| compound | symmetry | system | theory | lowest Γ-point phonon frequency excluding acoustic modes (imaginary reported as negative) [cm^-1] |
|---|---|---|---|---|
| B19 PtV | - | - | GGA-PBEsol | 95.40 |
| ordered Mg₀.₅Hg₀.₅O | #15 | - | r²SCAN | 40.85 |
| CaPd₂Sn | #166 | ε_[1-100] = +3%, uniaxial | r²SCAN | 72.55 |
| Ca2Zn3O5 | R-3m | - | rigid-ion Morse (force field) | 82.46 |